compound; symmetry; case; functional; result
rhombohedral Cd₃Se₂Te₃Zn₂; R3m, rhombohedral; ε_biax = +1.5% in the (0001) plane, all other strains zero; DFT-HSE06; lowest optical phonon at the zone centre (negative if imaginary) 25.77 cm⁻¹
orthorhombic Al₃AsBi₃In; Amm2, orthorhombic; -; DFT-r2SCAN; lowest optical phonon at the zone centre (negative if imaginary) 36.93 cm⁻¹
rhombohedral CuPtSrZn; R3m, rhombohedral; -; PET-OMAD-S (machine-learned potential); lowest optical phonon at the zone centre (negative if imaginary) 67.95 cm⁻¹
cubic FNa₃Te; Pm3̄m, cubic; -; MACE-MPA-0 (machine-learned potential); lowest optical phonon at the zone centre (negative if imaginary) 114.7 cm⁻¹
SrBi2O6; P-31m; +4.5% biaxial strain in the (10-10) plane, other dimensions held; DFT-PBEsol; lowest optical phonon at the zone centre (negative if imaginary) 68.98 cm⁻¹
NbMo2; Cmcm; at 6 GPa; DFT-r2SCAN; lowest optical phonon at the zone centre (negative if imaginary) 146.0 cm⁻¹
tetragonal AsCo₂SiY; I4mm, tetragonal; -; DFT-PBEsol; lowest optical phonon at the zone centre (negative if imaginary) 161.4 cm⁻¹
orthorhombic GaHfW; Imma, orthorhombic; -; PET-MAD-S 1.6 (machine-learned potential); lowest optical phonon at the zone centre (negative if imaginary) 101.8 cm⁻¹
hexagonal Ga₃Mg₃PdPt₂; P6̄2m, hexagonal; -; DFT-PBEsol; lowest optical phonon at the zone centre (negative if imaginary) 65.49 cm⁻¹
rhombohedral As₄B₂Ga₃N; R3m, rhombohedral; -; DFT-PBEsol; lowest optical phonon at the zone centre (negative if imaginary) 50.82 cm⁻¹
orthorhombic BaMg₂S₂Se; Immm, orthorhombic; +3% uniaxial deformation along [001], cell otherwise fixed; DFT-r2SCAN; "lowest optical phonon at the zone centre (negative if imaginary) 49.41 cm⁻¹; mean electronic relative permittivity 4.795; long-wavelength refractive index (mean over directions) 2.190"
ZnSbI; Cmcm; -; PET-OMat-S+D3(BJ) (machine-learned potential); lowest optical phonon at the zone centre (negative if imaginary) 30.33 cm⁻¹
SrCaBr2; R-3m; -1.5% uniaxial strain along [1-100]; DFT-r2SCAN; lowest optical phonon at the zone centre (negative if imaginary) 39.44 cm⁻¹
delta′-NNb; P6₃/mmc, hexagonal; uniaxial strain ∥ [0001]: -0.8%; DFT (LDA); lowest optical phonon at the zone centre (negative if imaginary) 182.8 cm⁻¹
RbAg2YCl6; R-3; -; DFT-PBEsol; "lowest optical phonon at the zone centre (negative if imaginary) 30.73 cm⁻¹; mean electronic relative permittivity 2.958; long-wavelength refractive index (mean over directions) 1.720; birefringence (extraordinary less ordinary index) -0.201"
β-Cu2HgI4; I-42m; +3% uniaxial strain along [001]; DFT (LDA); lowest optical phonon at the zone centre (negative if imaginary) 39.30 cm⁻¹
tetragonal SZr; I4₁md, tetragonal; -; GFN1-xTB (tight binding); lowest optical phonon at the zone centre (negative if imaginary) 85.54 cm⁻¹
orthorhombic Cd₄S₄TeZn; Imm2, orthorhombic; -; Stillinger-Weber (force field); lowest optical phonon at the zone centre (negative if imaginary) 48.21 cm⁻¹
MgPtCuIn; F-43m; -; DFT-r2SCAN; lowest optical phonon at the zone centre (negative if imaginary) 86.17 cm⁻¹
cubic perovskite Cl₃MgRb; -; +1% isotropic strain within the (110) plane; PET-OMAD-S+D3(BJ) (machine-learned potential); lowest optical phonon at the zone centre (negative if imaginary) 67.99 cm⁻¹
hexagonal Cu₂Nb; P6/mmm, hexagonal; 12 GPa; DFT-HSE06; lowest optical phonon at the zone centre (negative if imaginary) 110.4 cm⁻¹
tetragonal ordered In₀.₅Al₀.₅P; I4̄2d, tetragonal; -1.5% isotropic strain within the (001) plane; rVV10; lowest optical phonon at the zone centre (negative if imaginary) 79.58 cm⁻¹
orthorhombic Al₃O₁₀Si₂Y; Pnn2, orthorhombic; -; DFT-r2SCAN; "lowest optical phonon at the zone centre (negative if imaginary) -190.4 cm⁻¹; mean electronic relative permittivity 2.768; long-wavelength refractive index (mean over directions) 1.664"
PdAgO2; Pmmm; +2% biaxial strain in the (001) plane; MACE-MPA-0 (machine-learned potential); lowest optical phonon at the zone centre (negative if imaginary) 99.11 cm⁻¹